Simulation summary

* UNI (P4/nmm): rev-vdW-DF2 largest spin moment on one atom 1.938 μB
* KRhS2 (R3m): BEEF-vdW (remark: without LO-TO splitting) highest zone-center phonon frequency 306 cm⁻¹
* Ge2Si3C7 (Amm2), at 3 GPa: rev-vdW-DF2 volume 12.5 Å³ per atom
* RbCrTe2O8 (P-3): TASK net magnetic moment 0.25 μB per atom
* HfTa2Si2 (P4/mbm): GGA-PBEsol density of states within about 0.2 eV of the Fermi level 0.212 states/eV per atom
* indium β-alumina (InAl11O17): GGA-PBEsol computed band gap 3.75 eV
* Ni2MnSb (Pm-3m), ε_biax = -3.6% in the (001) plane: GGA-PBEsol density of states within about 0.4 eV of the Fermi level 0.612 states/eV per atom, spin polarisation near the Fermi level -4.72 %, largest spin moment on one atom 3.496 μB, energy relative to the unstrained cell 12.69 meV/atom, mean in-plane stress, positive in tension -4.069 GPa
* SrFe2Se6 (P-31m), at 0.5 GPa: vdW-DF2 (remark: doubtful: the cell's symmetry or starting geometry may have kept it from a lower structure) net magnetic moment 0.42 μB per atom
* Hf2Zr2Al3 (P6/mmm), ε_biax = -1% in the (0001) plane: r²SCAN density of states within about 0.2 eV of the Fermi level 0.484 states/eV per atom, energy relative to the unstrained cell 3.223 meV/atom, mean in-plane stress, positive in tension -2.581 GPa
* MgTl2Se4 (P-42m): HSE mean electron effective mass 0.12 electron masses
* PtCu5Al6 (Cmmm): GGA-PBEsol density of states within about 0.4 eV of the Fermi level 0.233 states/eV per atom
* Hf2S3Te (C2/m), uniaxial [010] strain of -2%: r²SCAN+D3(BJ) longest distance from Hf to its first shell of neighbours 2.539 Å, mean transverse strain 0.403 %